First-principles data

BiF3 [Cmcm] | HSE06+D3 | theoretical min. direct gap 6.400 eV
ordered HgBe2S1.5Se1.5 [P3m1] | HISS+SOC | theoretical min. direct gap 2.516 eV
MgS2 [Pa-3], +2% biaxial (001) strain at constant perpendicular cell length | r2SCAN0 | theoretical min. direct gap 4.756 eV
CsAu3Te2 [P-3m1] | r2SCAN50 | theoretical min. direct gap 5.336 eV
ordered Ga0.25Al0.75P0.75Sb0.25 [Amm2] | HSE06 | theoretical min. direct gap 1.149 eV
ordered Cd0.6Zn0.4Se0.4Te0.6 [R3m] | r2SCAN+D3(BJ) | theoretical min. direct gap 0.851 eV
SrCaAuSb [F-43m], constrained to the SrCaAuBi lattice | AM05 | theoretical min. direct gap 0.426 eV
InAlP2 [P3m1], +1.5% biaxial strain in the (0001) plane | r²SCAN | theoretical min. direct gap 1.923 eV; vs measured: Al0.5In0.5P (alloy, F-43m): smallest direct gap = 2.61 eV (film, 6e+17 carriers per cm³, p-type cladding layer in laser structure, photoreflectance)
EuMnSbF [Pmmn], under an applied pressure of 4.5 GPa | HSE06 | theoretical min. direct gap 1.098 eV | largest on-site spin moment 6.690 Bohr magnetons
BeCd2O3 [Imm2], (001) plane strained biaxially by -0.8% | MS1 | theoretical min. direct gap 0.799 eV
CsK3AuCl3 [Pm-3m], -1.5% biaxial strain in the (111) plane | HSE06 | theoretical min. direct gap 4.692 eV
ordered Ti0.5Hf0.5S0.5Se1.5 [P3m1], under an applied pressure of 1 GPa | HSE06 (remark: doubtful) | theoretical min. direct gap 0.738 eV
LaBrClI [Pm] | HSE06 | theoretical min. direct gap 3.920 eV
Cs3PO2S2 [Imm2] | HSE06 | theoretical min. direct gap 4.220 eV
BaB2GeO6 [R-3], +1.5% uniaxial strain along [0001] | r²SCAN | theoretical min. direct gap 5.291 eV
K3GeSe3 [C2/m], -1.2% biaxial strain in the (010) plane | r2SCAN0 | theoretical min. direct gap 3.758 eV